Computed values

| Formula | Space group | Theory | Volume per atom [Å³ per atom] |
|---|---|---|---|
| MnCoKTe2 | Cc, no. 9 | r2SCAN | 27.4 |